Calculated properties

When V_O near the a-SiO2/a-InGaZnO4 interface (site with 1 In, 1 Si and 1 Zn neighbors in amorphous InGaZnO4, 0.7 Å away from interface 2) is calculated with TASK (remark: one site in one model; shallow levels aren't counted; a lower structure may be missing), the equilibrium charge state over the entire bandgap of amorphous InGaZnO4 is 2 e.